Computed values

1. zircon-type hafnium orthosilicate, P–vacancy defect pair (P_Si–Va_Si), charge 0, C1 symmetry: r2SCAN mean distance from P to 4 O neighbours (for the defect's P) 1.539 Å, bond length O-O (at the defect) 1.325 Å, net spin moment 1 μB